Relaxed structures from a DFT study of Zn at the coincidence interface of Ru(0001) with Ti(0001)

They can include metastable forms and reference structures, such as a clean host or a free molecule. Learned potentials proposed many of the starting structures, and made any amorphous part.

A slab (Ru96Ti52Zn, net moment 11.7 μB), relaxed in r2SCAN with the first 29 atoms held:
149
Lattice="10.8168 0 0 -5.4084 9.3676 0 0 0 32.56" pbc="T T F"
Ti 4.628 0.299 13.322
Ti 7.493 0.902 13.322
Ti -0.381 1.521 13.312
Ti 2.62 2.539 13.312
Ti 5.489 3.175 13.334
Ti 8.312 3.745 13.309
Ti 0.238 4.629 13.312
Ti 3.227 5.357 13.309
Ti 6.235 6.019 13.253
Ti -1.747 6.795 13.334
Ti 1.174 7.487 13.322
Ti 4.145 8.086 13.334
Ti -3.652 8.955 13.309
Ru 4.827 2.066 15.428
Ru 7.557 2.175 15.438
Ru 6.242 4.485 15.444
Ru -3.258 6.792 15.444
Ru -0.456 6.776 15.428
Ru 2.244 6.795 15.438
Ru 4.903 6.78 15.444
Ru -1.915 9.086 15.438
Ru 3.516 9.214 15.428
Ru 2.104 2.04 15.521
Ru -0.555 2.217 15.521
Ru 0.929 4.432 15.521
Ru 3.573 4.399 15.46
Ru -1.849 4.524 15.46
Ru -4.655 9.133 15.46
Ru 0.826 9.141 15.472
Zn 1.443 6.565 4.663
Ti 3.702 3.624 6.449
Ti -1.179 5.095 6.404
Ti 4.485 6.478 6.403
Ti 2.886 0.797 6.53
Ti 5.847 1.433 6.485
Ti 8.765 2.196 6.517
Ti 0.82 2.914 6.469
Ti 6.607 4.358 6.497
Ti -3.282 7.225 6.512
Ti -0.382 7.924 6.46
Ti 2.466 8.609 6.457
Ti 5.386 9.308 6.52
Ti 1.644 5.753 6.94
Ti 5.386 3.086 8.633
Ti 8.286 3.907 8.625
Ti 6.224 6.079 8.632
Ti 4.544 0.256 8.658
Ti 7.514 0.979 8.656
Ti -0.385 1.638 8.666
Ti 2.458 2.507 8.684
Ti -1.595 6.698 8.652
Ti 4.101 8.106 8.653
Ti -3.724 8.905 8.675
Ti 0.253 4.426 8.789
Ti 3.497 5.238 8.765
Ti 1.207 7.601 8.805
Ti 2.9 0.765 11.046
Ti 5.845 1.444 11.046
Ti 8.762 2.203 11.031
Ti 3.809 3.596 11.036
Ti 6.654 4.324 10.999
Ti -1.329 5.109 11.032
Ti 1.648 5.746 10.955
Ti 4.564 6.495 11.026
Ti -3.326 7.246 11.011
Ti 5.384 9.313 11.022
Ti 0.829 2.856 11.08
Ti -0.475 7.958 11.06
Ti 2.525 8.683 11.061
Ru 2.172 0.527 17.63
Ru 4.87 0.539 17.596
Ru 7.576 0.572 17.596
Ru 10.275 0.572 17.625
Ru 0.825 2.897 17.648
Ru 3.521 2.876 17.626
Ru 6.209 2.894 17.598
Ru 8.915 2.915 17.63
Ru -0.506 5.242 17.624
Ru 2.203 5.249 17.633
Ru 4.881 5.237 17.608
Ru 7.586 5.24 17.608
Ru -1.865 7.561 17.598
Ru 0.843 7.58 17.596
Ru 3.538 7.603 17.598
Ru 6.231 7.582 17.608
Ru -0.54 2.12 19.728
Ru 2.179 2.103 19.728
Ru 4.882 2.107 19.71
Ru 7.574 2.121 19.714
Ru -1.88 4.468 19.72
Ru 0.834 4.465 19.728
Ru 3.538 4.452 19.72
Ru 6.234 4.457 19.716
Ru -3.231 6.8 19.716
Ru -0.521 6.804 19.71
Ru 2.186 6.807 19.715
Ru 4.88 6.8 19.716
Ru -4.593 9.136 19.72
Ru -1.878 9.129 19.714
Ru 0.824 9.141 19.712
Ru 3.52 9.145 19.71
Ru 2.174 0.552 21.87
Ru 4.878 0.553 21.863
Ru 7.582 0.558 21.863
Ru 10.287 0.556 21.87
Ru 0.823 2.897 21.865
Ru 3.527 2.896 21.87
Ru 6.228 2.899 21.87
Ru 8.934 2.899 21.87
Ru -0.528 5.239 21.87
Ru 2.178 5.24 21.871
Ru 4.88 5.24 21.87
Ru 7.582 5.239 21.871
Ru -1.881 7.578 21.871
Ru 0.826 7.582 21.863
Ru 3.53 7.583 21.87
Ru 6.232 7.58 21.871
Ru -0.53 2.116 24.012
Ru 2.175 2.115 24.012
Ru 4.88 2.114 24.008
Ru 7.582 2.116 24.01
Ru -1.88 4.459 24.013
Ru 0.823 4.458 24.012
Ru 3.528 4.456 24.013
Ru 6.231 4.458 24.014
Ru -3.234 6.8 24.014
Ru -0.528 6.801 24.009
Ru 2.175 6.8 24.01
Ru 4.879 6.799 24.014
Ru -4.587 9.141 24.013
Ru -1.881 9.141 24.01
Ru 0.823 9.142 24.009
Ru 3.525 9.142 24.008
Ru 2.174 0.555 26.055
Ru 4.882 0.555 26.055
Ru 7.583 0.554 26.055
Ru 10.287 0.555 26.056
Ru 0.824 2.897 26.054
Ru 3.528 2.896 26.056
Ru 6.234 2.896 26.057
Ru 8.936 2.898 26.056
Ru -0.527 5.24 26.056
Ru 2.176 5.238 26.056
Ru 4.881 5.238 26.056
Ru 7.585 5.24 26.056
Ru -1.88 7.583 26.056
Ru 0.823 7.583 26.055
Ru 3.525 7.58 26.056
Ru 6.23 7.581 26.056

A slab (Ru96Ti52Zn, net moment 11.7 μB), relaxed in r2SCAN with the first 29 atoms held:
149
Lattice="10.8168 0 0 -5.4084 9.3676 0 0 0 32.56" pbc="T T F"
Ti 4.628 0.299 13.322
Ti 7.493 0.902 13.322
Ti -0.381 1.521 13.312
Ti 2.62 2.539 13.312
Ti 5.489 3.175 13.334
Ti 8.312 3.745 13.309
Ti 0.238 4.629 13.312
Ti 3.227 5.357 13.309
Ti 6.235 6.019 13.253
Ti -1.747 6.795 13.334
Ti 1.174 7.487 13.322
Ti 4.145 8.086 13.334
Ti -3.652 8.955 13.309
Ru 4.827 2.066 15.428
Ru 7.557 2.175 15.438
Ru 6.242 4.485 15.444
Ru -3.258 6.792 15.444
Ru -0.456 6.776 15.428
Ru 2.244 6.795 15.438
Ru 4.903 6.78 15.444
Ru -1.915 9.086 15.438
Ru 3.516 9.214 15.428
Ru 2.104 2.04 15.521
Ru -0.555 2.217 15.521
Ru 0.929 4.432 15.521
Ru 3.573 4.399 15.46
Ru -1.849 4.524 15.46
Ru -4.655 9.133 15.46
Ru 0.826 9.141 15.472
Zn 0.435 4.564 4.592
Ti 8.769 2.206 6.434
Ti 3.685 3.623 6.415
Ti -0.403 7.9 6.437
Ti 10.781 0.027 6.507
Ti 2.917 0.755 6.515
Ti 5.826 1.452 6.518
Ti 6.66 4.333 6.499
Ti 4.581 6.467 6.506
Ti -3.317 7.244 6.508
Ti 2.475 8.653 6.516
Ti 0.825 2.889 6.591
Ti -1.249 5.059 6.577
Ti 1.652 5.774 6.595
Ti 5.352 3.153 8.633
Ti 4.581 0.212 8.654
Ti 7.52 1.005 8.653
Ti -0.456 1.687 8.699
Ti 2.527 2.436 8.692
Ti 8.295 3.814 8.671
Ti 3.35 5.263 8.677
Ti 6.271 6.025 8.66
Ti -1.656 6.777 8.677
Ti 1.218 7.487 8.694
Ti 4.149 8.147 8.661
Ti -3.773 8.933 8.661
Ti 0.399 4.563 8.78
Ti 2.908 0.745 11.044
Ti 5.828 1.466 11.042
Ti 8.751 2.184 11.041
Ti 3.784 3.629 11.019
Ti 6.666 4.318 11.012
Ti -1.319 5.098 11.021
Ti 1.657 5.776 11.043
Ti 4.549 6.481 11.016
Ti -3.338 7.26 11.015
Ti 5.386 9.323 11.027
Ti 0.835 2.874 11.069
Ti -0.433 7.938 11.052
Ti 2.499 8.66 11.054
Ru 2.172 0.527 17.63
Ru 4.87 0.539 17.596
Ru 7.577 0.572 17.596
Ru 10.275 0.572 17.625
Ru 0.825 2.896 17.649
Ru 3.521 2.876 17.625
Ru 6.21 2.894 17.598
Ru 8.915 2.914 17.631
Ru -0.505 5.242 17.625
Ru 2.203 5.25 17.631
Ru 4.882 5.237 17.608
Ru 7.587 5.24 17.608
Ru -1.865 7.561 17.599
Ru 0.843 7.58 17.596
Ru 3.538 7.603 17.598
Ru 6.231 7.582 17.608
Ru -0.539 2.12 19.728
Ru 2.179 2.103 19.728
Ru 4.882 2.107 19.71
Ru 7.574 2.12 19.714
Ru -1.88 4.468 19.72
Ru 0.834 4.465 19.728
Ru 3.538 4.452 19.72
Ru 6.234 4.457 19.716
Ru -3.231 6.8 19.716
Ru -0.52 6.804 19.71
Ru 2.187 6.807 19.715
Ru 4.88 6.799 19.716
Ru -4.593 9.136 19.72
Ru -1.878 9.129 19.714
Ru 0.825 9.141 19.712
Ru 3.521 9.145 19.71
Ru 2.175 0.552 21.87
Ru 4.878 0.553 21.863
Ru 7.582 0.558 21.863
Ru 10.287 0.556 21.87
Ru 0.823 2.897 21.864
Ru 3.527 2.896 21.87
Ru 6.229 2.899 21.87
Ru 8.934 2.899 21.87
Ru -0.527 5.239 21.87
Ru 2.179 5.24 21.871
Ru 4.88 5.24 21.871
Ru 7.583 5.239 21.871
Ru -1.881 7.578 21.871
Ru 0.826 7.581 21.863
Ru 3.53 7.583 21.87
Ru 6.233 7.58 21.871
Ru -0.53 2.116 24.012
Ru 2.175 2.115 24.012
Ru 4.88 2.114 24.009
Ru 7.582 2.116 24.01
Ru -1.88 4.459 24.013
Ru 0.824 4.458 24.012
Ru 3.528 4.456 24.013
Ru 6.232 4.458 24.014
Ru -3.233 6.8 24.014
Ru -0.528 6.801 24.009
Ru 2.176 6.8 24.01
Ru 4.879 6.799 24.014
Ru -4.587 9.141 24.013
Ru -1.881 9.141 24.01
Ru 0.823 9.142 24.01
Ru 3.525 9.142 24.008
Ru 2.175 0.555 26.056
Ru 4.882 0.555 26.055
Ru 7.583 0.554 26.055
Ru 10.287 0.555 26.056
Ru 0.824 2.897 26.054
Ru 3.528 2.896 26.056
Ru 6.234 2.895 26.057
Ru 8.937 2.898 26.056
Ru -0.527 5.24 26.057
Ru 2.176 5.238 26.056
Ru 4.881 5.238 26.056
Ru 7.585 5.24 26.056
Ru -1.88 7.583 26.057
Ru 0.823 7.583 26.055
Ru 3.526 7.58 26.056
Ru 6.231 7.581 26.056
